First-principles data

* pristine α-quartz SiO₂(0001) reconstructed to close the surface with siloxane bridges, reaction SiH2(NEt2)2 → SiH2(NEt2)* + NEt2* (dissociative adsorption), 1.44 nm² cell: r²SCAN+rVV10 (remark: one edge is a state of the slab's back) E_HOMO (slab, vs. vacuum, before reaction) -8.78 eV, E_LUMO − E_vac of the slab before reaction -2.26 eV
* Ge(111), with one H on each top Ge atom, etch step (*Ge)GeCl3 → *GeCl + GeCl2(g) (GeCl2 leaving), 1.25 nm² cell: r²SCAN+rVV10 (remark: its k-points omit Γ, so the gap may be too wide) HOMO level of the slab before the etch step (E_vac = 0) -5.34 eV, vacuum-aligned LUMO level of the starting slab -3.85 eV, vacuum-referenced energy of the slab's highest occupied state after reaction and desorption of any volatile product -4.99 eV, lowest unoccupied eigenvalue of the reacted slab, referenced to the vacuum level, with no gas-phase products present -3.50 eV